Q: What does GGA-PBEsol give for R8 Si?
A: The unit-cell parameter a is 9.379 Å, the length of lattice vector c is 5.610 Å, the density ρ is 2.619 g/cm³ and the ⟨d$_{NN}$⟩ is 2.362 Å.
In the lab, Si (cubic, Fd-3m) shows a density of 2.328 g/cm³ (300 K).

Q: What does GGA-PBE give for ordered In$_{0.5}$GaAl$_{0.5}$O$_{3}$ [No. 8]?
A: The unit-cell parameter a is 12.74 Å, the length of lattice vector b is 3.139 Å, the length of lattice vector c is 5.962 Å, the density ρ is 5.388 g/cm³, the ⟨d$_{NN}$⟩ is 1.873 Å and the conventional unit-cell parameter β is 102.7 deg.

Q: What does PBE+D3(BJ) give for CdI2-type HfS$_{2}$ (+0.5% biaxial strain in the (0001) plane)?
A: The unit-cell parameter a is 3.623 Å, the length of lattice vector c is 5.735 Å, the density ρ is 6.179 g/cm³, the ⟨d$_{NN}$⟩ is 2.545 Å, the shortest bond length from Hf to its first coordination sphere is 2.545 Å and the maximum first-shell bond length around hafnium is 2.545 Å.
In the lab, unstrained HfS2 (CdI2 type, P-3m1) shows a = 3.635 Å. In the lab, unstrained HfS2 (hexagonal, P-3m1) shows a density of 6.03 g/cm³ (theoretical density).

Q: What does GGA-PBEsol give for ordered Mg$_{0.5}$Cd$_{0.5}$Cr$_{2}$Se$_{4}$ [No. 216] (no spin)?
A: The unit-cell parameter a is 10.34 Å, the density ρ is 5.861 g/cm³ and the ⟨d$_{NN}$⟩ is 2.421 Å.